First-principles data

formula & symmetry & case & functional & result \\
\hline
RbCl$_3$ & R$\bar{3}$m & Se on the Cl site (4-fold site), 1 in 24 & r2SCAN & a 5.409 Å; unit-cell edge length c 21.16 Å; mean distance between the dopant and the closest atom 2.137 Å; change in average atomic volume 1.633 % \\
CdGe2O5 & P-1 & Bi substituting for Cd, 1 in 4 & r2SCAN & a 5.422 Å; length of lattice vector b 5.608 Å; unit-cell edge length c 6.977 Å; average of the 8 shortest interatomic distances from the doping site 2.504 Å; change in average atomic volume 3.400 % \\
Ca$_3$Ru$_4$Ge$_4$ & I$\bar{4}$3m & - & r2SCAN & a 7.559 Å \\
Sc$_9$ZrAl$_2$ & P4/mmm & Ge on the Al site, 1 in 4 & r2SCAN & a 4.444 Å; unit-cell edge length c 13.61 Å; average of the 12 shortest interatomic distances from the doping site 3.136 Å; change in average atomic volume -0.918 % \\
Ge$_6$S$_3$SeTe$_2$ & P1 & Bi on the Te site (site 1 of 2), 1 in 4 & PBEsol & a 3.903 Å; length of lattice vector b 7.575 Å; unit-cell edge length c 10.06 Å; average of the 6 shortest interatomic distances from the doping site 2.961 Å; change in average atomic volume 0.517 % \\
martensitic NbCo$_2$Sn & - & - & PBEsol & a 8.707 Å; length of lattice vector b 5.826 Å; unit-cell edge length c 4.441 Å \\
Ni$_2$AlP & P2$_1$/c & - & r2SCAN & a 6.920 Å; length of lattice vector b 5.439 Å; unit-cell edge length c 5.185 Å; ρ 5.968 g/cm3; mean nearest-neighbour distance 2.258 Å; ∠(a, c) of the conventional cell 90.89 degrees \\
Ti$_2$GaC & R3m & B on the C site, 1 in 7 & r2SCAN & a 3.072 Å; unit-cell edge length c 20.24 Å; average of the 6 shortest interatomic distances from the doping site 2.158 Å; change in average atomic volume 1.081 % \\
AgAl & P3m1 & Zn on the Al site (site 1 of 3), 3.7% Zn & r2SCAN & a 2.930 Å; unit-cell edge length c 13.31 Å; average of the 12 shortest interatomic distances from the doping site 2.847 Å; change in average atomic volume -0.147 % \\
B20 RuGe & - & Se on the Ru site, 1 in 16 & r2SCAN & a 4.885 Å; average of the 13 shortest interatomic distances from the doping site 2.861 Å; change in average atomic volume 1.901 % \\
In$_2$Ga$_2$N$_3$As & P3m1 & - & r2SCAN & a 3.561 Å; unit-cell edge length c 11.71 Å; ρ 6.276 g/cm3; mean nearest-neighbour distance 2.065 Å; min. internuclear distance 1.928 Å \\
Mg$_5$Zn$_3$ & C2/m & - & PBEsol & a 6.183 Å; length of lattice vector b 6.162 Å; unit-cell edge length c 8.372 Å \\